Calculated properties

InGa2N3 (Cmc21) was studied in a search for surface states (r²SCAN) (remark: may differ on a face or cut of like energy), where its semilocal-DFT surface bandgap equals 1.22 eV. Within a search for surface states (r²SCAN+rVV10), Pb2Se5 (P1) (remark: a learned potential puts a cut that couldn't be used 0.09 J/m² lower; a narrow gap among heavy atoms, without spin-orbit coupling) is found to have a semilocal-DFT surface bandgap of 0.00 eV. Within a search for surface states (r²SCAN), ordered Sc0.5Al0.5N (#33) (remark: may differ on a face or cut of like energy) is found to have a semilocal-DFT surface bandgap of 2.63 eV. OsSbTe (#14) was studied in a search for surface states (r²SCAN) (remark: may differ on a face or cut of like energy), where its semilocal-DFT surface bandgap equals 0.24 eV. Within a search for surface states (r²SCAN), FeSbS (P21/c) (remark: may differ on a face or cut of like energy) is found to have a semilocal-DFT surface bandgap of 0.21 eV. Within a search for surface states (r²SCAN+rVV10), SnMgCu2Te4 (#121) (remark: a narrow gap among heavy atoms, without spin-orbit coupling) is found to have a semilocal-DFT surface bandgap of 0.38 eV. chalcopyrite CdSnP2 (I-42d) was studied in a search for surface states (r²SCAN) (remark: may differ on a face or cut of like energy), where its semilocal-DFT surface bandgap equals 0.78 eV. Mg2GeO4 (magnesium orthogermanate) (#227) was studied in a search for surface states (r²SCAN), where its semilocal-DFT surface bandgap equals 2.69 eV. SnZnSbAs (#9) was studied in a search for surface states (r²SCAN+rVV10) (remark: may differ on a face or cut of like energy; a learned potential puts a cut that couldn't be used 0.07 J/m² lower; a narrow gap among heavy atoms, without spin-orbit coupling), where its semilocal-DFT surface bandgap equals 0.18 eV. Within a search for surface states (r²SCAN), Th3AsN3 (#160) is found to have a semilocal-DFT surface bandgap of 1.09 eV. Mg3MoO6 (R-3) was studied in a search for surface states (r²SCAN) (remark: may differ on a face or cut of like energy), where its semilocal-DFT surface bandgap equals 2.10 eV. Within a search for surface states (r²SCAN), GaInAg2SeS3 (#1) (remark: may differ on a face or cut of like energy) is found to have a semilocal-DFT surface bandgap of 1.04 eV.